First-principles data

formula & space group & case & theory & remark & result \\
\hline
FeGa3 & P42/mnm & +1% biaxial strain in the (001) plane & PET-OMAD-S+D3(BJ) (machine-learned potential) & - & total energy per atom referenced to zero strain 1.645 meV/atom; average of the two in-plane principal stresses (tension taken as positive) 1.749 GPa \\
Sr$_3$ZrTi$_2$O$_9$ & Cmmm & -2.25% (001) biaxial strain, out-of-plane dimension fixed & LDA & - & total energy per atom referenced to zero strain 20.55 meV/atom; average of the two in-plane principal stresses (tension taken as positive) -12.21 GPa \\
wurtzite silicon carbide & - & [0001]–[1$\bar{1}$00] shear strain: +1.12% & PBEsol & - & total energy per atom referenced to zero strain 0.609 meV/atom; stress in shear 1.681 GPa \\
In5PSb4 & R3m & -1.5% uniaxial strain along [0001] & PBE & - & total energy per atom referenced to zero strain 1.654 meV/atom; uniaxial stress (tension positive) -1.008 GPa \\
Al$_6$P$_5$As & P3m1 & +1% equibiaxial strain in (0001) & LDA & - & total energy per atom referenced to zero strain 2.391 meV/atom; average of the two in-plane principal stresses (tension taken as positive) 1.857 GPa \\
Zn$_7$SSe$_6$ & Imm2 & -1.2% [100] uniaxial strain & PET-OMAD-S (machine-learned potential) & - & total energy per atom referenced to zero strain 0.798 meV/atom; uniaxial stress (tension positive) -0.974 GPa \\
Sr$_2$TiSnO$_6$ & I4/m & +3% [001] uniaxial strain & rigid-ion Morse (force field) & doubtful & total energy per atom referenced to zero strain 6.204 meV/atom; uniaxial stress (tension positive) 4.971 GPa \\
AgCu$_2$Au & P3m1 & +2.4% (10$\bar{1}$0) biaxial strain, out-of-plane dimension fixed & revPBE & doubtful & total energy per atom referenced to zero strain 11.16 meV/atom \\
vanadium disulfide (VS$_2$) & - & two-dimensional crystal, -0.75% uniaxial strain along the shortest lattice vector & PET-OMat-S (machine-learned potential) & - & total energy per atom referenced to zero strain 0.464 meV/atom; uniaxial stress (tension positive) -0.699 N/m \\
tetragonal dimolybdenum nitride & - & +2% (001) biaxial strain, out-of-plane dimension fixed & MACE-MPA-0 (machine-learned potential) & - & total energy per atom referenced to zero strain 21.04 meV/atom; average of the two in-plane principal stresses (tension taken as positive) 12.83 GPa \\
wurtzite copper(I) iodide & - & -0.8% [0001] uniaxial strain & PBE & - & total energy per atom referenced to zero strain 0.368 meV/atom; uniaxial stress (tension positive) -0.478 GPa \\
WCr3O8 & Cmmm & +1.6% biaxial strain in the (001) plane, other dimensions held & MACE-MPA-0 (machine-learned potential) & - & total energy per atom referenced to zero strain 6.385 meV/atom; average of the two in-plane principal stresses (tension taken as positive) 5.739 GPa \\
SrSbP & P4/nmm & +2.4% equibiaxial strain in (001) & PBE+D3 & - & total energy per atom referenced to zero strain 11.83 meV/atom; average of the two in-plane principal stresses (tension taken as positive) 2.504 GPa \\
Si$_4$CGe$_3$ & Amm2 & +0.8% [010] uniaxial strain & PET-OMat-S (machine-learned potential) & - & total energy per atom referenced to zero strain 0.653 meV/atom; uniaxial stress (tension positive) 1.330 GPa \\
MnFeCo & P3m1 & +1.6% uniaxial strain along [11-20] & MEAM (force field) & - & total energy per atom referenced to zero strain 1.413 meV/atom; uniaxial stress (tension positive) 2.358 GPa \\
Na$_4$H$_3$F & Pm$\bar{3}$m & +1% [110] uniaxial strain & PET-OMat-S (machine-learned potential) & - & total energy per atom referenced to zero strain 0.223 meV/atom; uniaxial stress (tension positive) 0.513 GPa \\
GeSiO$_4$ & C2 & under uniaxial strain of +4.5% in the [001] direction, other dimensions fixed & r²SCAN & - & total energy per atom referenced to zero strain 2.580 meV/atom; uniaxial stress (tension positive) 1.489 GPa \\
hafnium titanate (HfTiO$_4$) & Pmmm & [001]–[100] shear strain: +4.5% & PBEsol & - & total energy per atom referenced to zero strain 7.357 meV/atom; stress in shear 4.588 GPa \\
MgSe2O5 & C2/c & -2.4% uniaxial strain along [001] & PBEsol & - & total energy per atom referenced to zero strain 1.312 meV/atom; uniaxial stress (tension positive) -1.124 GPa \\
Sr2CP2Cl2 & C2/m & -2% biaxial strain in the (001) plane & PET-OMat-S+D3(BJ) (machine-learned potential) & - & total energy per atom referenced to zero strain 2.190 meV/atom; average of the two in-plane principal stresses (tension taken as positive) -0.679 GPa \\
Cu$_2$Sc$_3$GaO$_8$ & R$\bar{3}$m & -3% equibiaxial strain in (11$\bar{2}$0) & PBE & doubtful & total energy per atom referenced to zero strain 12.58 meV/atom \\
In$_3$AlP$_2$As$_2$ & Cm & +2% (001) biaxial strain, out-of-plane dimension fixed & PET-OMat-S (machine-learned potential) & - & total energy per atom referenced to zero strain 8.465 meV/atom; average of the two in-plane principal stresses (tension taken as positive) 2.461 GPa \\
nickel diarsenide (NiAs$_2$) & C2/c & +2% [001] uniaxial strain & PBE & - & total energy per atom referenced to zero strain 5.608 meV/atom; uniaxial stress (tension positive) 4.899 GPa \\
boron nitride (BN) & - & two-dimensional crystal, biaxial in-plane strain ε = +0.75% & r²SCAN & - & total energy per atom referenced to zero strain 3.215 meV/atom; mean in-plane 2D stress (positive = tensile) 2.695 N/m \\
MnCoPtNi & Pmmm & +4.5% (001) biaxial strain, out-of-plane dimension fixed & LDA & doubtful & total energy per atom referenced to zero strain 72.83 meV/atom; average of the two in-plane principal stresses (tension taken as positive) 19.97 GPa \\
PbZnSnSe$_4$ & I$\bar{4}$ & -2% [001] uniaxial strain & PBEsol & - & total energy per atom referenced to zero strain 0.815 meV/atom; uniaxial stress (tension positive) -0.379 GPa \\
Ag$_{12}$Sn$_3$Sb & Pmm2 & +0.8% [001] uniaxial strain & PET-OMat-S (machine-learned potential) & - & total energy per atom referenced to zero strain 0.205 meV/atom; uniaxial stress (tension positive) 0.384 GPa \\
Rb$_2$TaNbO$_6$ & P4/mmm & [110]–[001] shear strain: +3.6% & PET-OMAD-S (machine-learned potential) & - & total energy per atom referenced to zero strain 5.350 meV/atom; stress in shear 3.699 GPa \\
KBi2 & Fd-3m & +1.2% biaxial strain in the (001) plane & PET-MAD-S 1.6 (machine-learned potential) & - & total energy per atom referenced to zero strain 1.409 meV/atom; average of the two in-plane principal stresses (tension taken as positive) 0.517 GPa \\
Zn$_3$In$_2$S$_6$ & P3m1 & +3.6% (0001) biaxial strain, out-of-plane dimension fixed & PBE+D3(BJ) & - & total energy per atom referenced to zero strain 24.04 meV/atom; average of the two in-plane principal stresses (tension taken as positive) 4.644 GPa \\
Fe$_3$C$_2$ & I4/mmm & +1.5% (001) biaxial strain, out-of-plane dimension fixed & PBE & doubtful & total energy per atom referenced to zero strain 6.663 meV/atom \\
Bi$_2$Te$_2$Se & - & two-dimensional crystal, biaxial in-plane strain ε = +1% & PET-OMat-S (machine-learned potential) & - & total energy per atom referenced to zero strain 1.242 meV/atom; mean in-plane 2D stress (positive = tensile) 0.592 N/m \\